Computed values

Br at the S position (Br_{S}) (site 3 of 5) in MgZn7S5Se3 in Cm, No. 8 (1/10 substitution) was studied in MACE-MPA-0 (machine-learned potential), where its energy of substitution equals 0.3 eV.
Sr2Au4AgGa3 in C222, No. 21 was studied in r2SCAN+SOC, where its D(E) averaged from about 0.4 eV below to about 0.4 eV above E_F equals 0.402 states/eV per atom.
Within MACE-MPA-0 (machine-learned potential), Mg2Hf2Pt3 (10-11) in R-3m, No. 166 (11.7 Å thick) is found to have a surface energy γ of 1.5 J m-2.
Cd3Hg2Te5 in Cm, No. 8 was studied in MS-B86bl, where its calculated highest occupied to lowest unoccupied eigenvalue gap equals 0.107 eV.
Fe2CoNi5 in Pbam, No. 55 was studied in vdW-DF-cx, where its D(E) averaged from about 0.4 eV below to about 0.4 eV above E_F equals 0.829 states/eV per atom, its spin polarization near E_F equals -52.63 % and its maximum local spin moment equals 2.822 μ_B.
Rh2MnSe6 in P-1, No. 2 was studied in PBEsol+DMFT, where its maximum dynamically screened moment of a d shell in the paramagnetic state equals 1.868 μ_B, its largest instantaneous d-electron local moment equals 2.488 μ_B and its quasiparticle mass enhancement equals 2.926.
Na2ScSbSe3S in Pm, No. 6 was studied in PET-OMat-S+D3(BJ) (machine-learned potential), where its bulk modulus B_0 equals 46 GPa.
Within optB88-vdW, SnGeSe2 in P3m1, No. 156 is found to have a calculated largest energy gap near the Fermi level of 0.271 eV and a calculated highest occupied to lowest unoccupied eigenvalue gap of 0.271 eV.
BaCaTiSe4 in P21/m, No. 11 was studied in DFT-r2SCAN, where its average volume per atom equals 30 Å3/atom.
Sb substituting for Bi in Cs4Au2AsBi in Amm2 (1 in 4) was studied in DFT-HSE06, where its calculated largest energy gap near the Fermi level equals 1.498 eV and its calculated highest occupied to lowest unoccupied eigenvalue gap equals 1.498 eV.
SnSb3 (10-11) in R-3m, No. 166 (12.3 Å thick) was studied in DFT-PBEsol, where its electron work function equals 4.2 eV.
Within PET-OMAD-S (machine-learned potential), Ba2SnTe3 in C2/c is found to have a bulk modulus B_0 of 29 GPa.